DFT results

We ran DFT-PBEsol on monoclinic Mg1 Pb3 S3 Se1 (Cm) and found that its hole mass (harmonic mean over directions) is 0.211 m_e, its shear modulus (Hill average) is 30.17 GPa, its Young's modulus (Hill average) is 76.94 GPa, its Poisson's ratio (Hill average) is 0.275 and its longitudinal speed of sound in a polycrystal is 3.731 km/s.
When SrScCuTe3 (Cmcm) is calculated with WC (remark: doubtful: the gap is so narrow that the bands may be inverted), the hole mass (harmonic mean over directions) is 0.254 m_e.
We ran rev-vdW-DF2 on monoclinic Br4 I2 K2 Ti1 (C2/m) (remark: doubtful) and found that its hole mass (harmonic mean over directions) is 1.584 m_e.
When orthorhombic Co1 P1 Te1 (Pca2_1) is calculated with DFT-r2SCAN, the hole mass (harmonic mean over directions) is 0.335 m_e.